Calculated properties

According to scalar-relativistic r2SCAN, the isolated neutral Al–Xe diatomic system (for the lowest-energy unrestricted determinant found) has a ⟨S²⟩(R = 2 Å) of 0.77, a ⟨S²⟩(R = 2.2 Å) of 0.77, a ⟨S²⟩(R = 2.4 Å) of 0.77, a ⟨S²⟩(R = 2.6 Å) of 0.77, a ⟨S²⟩(R = 2.8 Å) of 0.76 and a ⟨S²⟩(R = 3 Å) of 0.76.
According to transition-state theory on optB88-vdW//r2SCAN+rVV10, the reaction [C5H7O2]* + WF6 → F* + [C5H7O2]WF5* at a full inhibitor layer of acetylacetone (enol) (bound by Hacac → C5H7O2* + ½ H2; 3.4 per nm²), less one molecule per cell, on clean TiN(100) surface (A = 1.78 nm², P = 10 Pa) (remark: not checked against measurements; from a constrained structure, not a true saddle; its electronic state is in doubt; other bonds change too; the adsorbed precursor is ionized, so this holds only at about one per cell; with estimated vibrations) has a log10 of the site-normalised net rate (s⁻¹) at 250 °C, parallel reactions not considered of 3.6, a log10 of the site-normalised net rate (s⁻¹) at 400 °C, parallel reactions not considered of 2.9 and a log10 of the site-normalised net rate (s⁻¹) at 550 °C, parallel reactions not considered of 2.5.
At the RPBE on rev-vdW-DF2 geometries level, Sn adatom on a free-standing 1H-TaS2 monolayer with a V_S2 column vacancy (top and bottom S of the same column missing) (remark: the same calculation in r2SCAN+rVV10 missed its lab check) shows a depth of the deepest binding site below the free-atom energy (positive if bound) of 3.14 eV, an energy of the transition state for crossing the sheet, with the free atom as zero of -0.65 eV, a ΔE_min (ref. adatom on pristine sheet) of -0.03 eV and an energy at the through-sheet saddle point with respect to an adatom on the defect-free sheet of 2.46 eV.
At the PBE0-D3(BJ) level, the gas-phase reaction Pb(NEt2)4 → Pb(NHEt)(NEt2)3 + C2H4 (remark: not checked against measurements) shows a reaction enthalpy change, ΔH_rxn (298 K) of 90.0 kJ mol⁻¹ and a reaction entropy at 298 K and 1 bar of 178 J/(mol K).